Q: What does PET-OMat-S (machine-learned potential) give for BSiAsN4 (space group R3)?
A: The V/N is 13.2 Å3/atom.

Task: estimate the LDA result for Cs3ScF6 (space group Fm-3m) (on the lattice of Rb3ScF6).
Answer: theoretical energy gap 6.45 eV

Q: What does PBEsol give for MgCd3Nb4Bi4 intermetallic (space group Amm2) (remark: doubtful)?
A: The electronic DOS in a window of about ±0.4 eV centered on the Fermi energy is 0.491 states/eV per atom.

Task: estimate the r2SCAN result for TaW3Si8 (tantalum tungsten silicide) (space group C2/m) (under +2.4% shear between [001] and [010]).
Answer: mean nearest-neighbour distance 2.604 Å, min. Ta–1NN distance 2.624 Å and longest Ta bond length in the first coordination shell 2.662 Å

Q: What does PET-OMAD-S (machine-learned potential) give for Zn3Cd5S8 (space group Pm)?
A: The V/N is 22.5 Å3/atom.

Task: estimate the HSE06@PBE result for CdHfO3 (cadmium hafnium oxide) (space group R-3) (at p = 6 GPa).
Answer: theoretical Eg^dir 4.904 eV

Task: estimate the PBEsol result for Cs2RbMnO4 (cesium rubidium manganese oxide) (space group Imm2) (ferromagnetic alignment).
Answer: highest spin magnetic moment among all atomic sites 1.578 μ_B

Task: estimate the HSE06 result for Pb4GeS4Se (space group R3m).
Answer: theoretical Eg^dir 0.844 eV

Q: What does PBEsol give for ScPdNiGa intermetallic (space group P63mc)?
A: The V/N is 15.3 Å3/atom.

Q: What does PBEsol+D3 give for CSe2 (space group P42/mnm)?
A: The theoretical energy gap is 1.93 eV.

Task: estimate the HSE06 result for AlSbSSe3 (space group P1).
Answer: formation enthalpy -0.47 eV/atom

Q: What does r2SCAN give for Pb2GeO4 (space group I4/mmm)?
A: The average electron effective mass is 0.28 m0.

Q: What does PET-OMat-S (machine-learned potential) give for NiMo2Si2 (space group C2/m) (+2% uniaxial strain along [001], other dimensions held)?
A: The strain energy per atom is 4.601 meV/atom and the σ_uniaxial (tensile > 0) is 5.451 GPa.

Task: estimate the AM05 result for HfMo3V2N6 (hafnium molybdenum vanadium nitride) (space group P3m1).
Answer: electronic DOS in a window of about ±0.4 eV centered on the Fermi energy 0.439 states/eV per atom

Task: estimate the PET-OMAD-S (machine-learned potential) result for SnSi5N8 (space group F-43m).
Answer: bulk elastic modulus 278 GPa

Q: What does DD-RSH-CAM give for MgLa2O4 (space group Cmce) (on the lattice of MgIn2O4)?
A: The theoretical energy gap is 5.47 eV.